We ran revPBE on IrNiAs (P4/nmm) (remark: doubtful: the average over energy may be far from the value at the Fermi level itself, and can even change the other way) and found that its density of states within about 0.4 eV of the Fermi energy is 0.251 states/eV per atom.